Calculated properties

Within DFT-r2SCAN, fluorite-type ScH2 in Fm-3m is found to have an electron–phonon coupling constant times mean square phonon energy in r2SCAN of 1564 meV² and a r2SCAN logarithmically averaged phonon energy ħω_log of 39.7 meV.